| compound | symmetry | case | method | remark | result | expt. |
|---|---|---|---|---|---|---|
| K₂TiF₆ | P-3, #147 | neutral native Ti interstitial (Tiᵢ), vs. pure elements, 27 atoms/cell | SevenNet-l3i5 (machine-learned potential) | - | defect formation energy 0.1 eV | - |
| wurtzite MgO | P63mc | (10-10) surface, 11.4 Å film | r2SCAN | - | electron affinity χ 2.2 eV | MgO (Fm-3m): electron affinity 1 eV |
| HfSe₂ | P6₃/mmc, #194 | 2D slab, thickness of 3 layers | LDA | - | electron affinity χ 5.9 eV | - |
| NaCl-type InTe | - | - | PBE | - | DOS near E_F (about ±0.4 eV) 0.423 states/eV per atom | - |
| In2AlGaZn2O8 | R3m | - | PBE | - | crystallographic density D_x 5.859 g/cm3; mean NN distance 1.986 angstrom; unit-cell parameter a 3.323 angstrom; c 52.02 angstrom; average distance from Ga to its 5 nearest neighbors 1.951 angstrom; average distance from Al to its 5 nearest neighbors 1.907 angstrom | - |
| Na₆SiTe | P-6m2, #187 | (11-20)-oriented surface, thickness t = 13.3 Å | PBE | - | E_surf 0.3 J m⁻² | - |
| MnNbC₂ | P6₃/mmc, #194 | (10-10)-oriented surface, thickness t = 7.3 Å | PBE | doubtful | work function 4.6 eV | - |
| Ti₃MoN₂ | Imm2, #44 | (010)-oriented surface, thickness t = 6.2 Å | r2SCAN | - | work function 3.5 eV | - |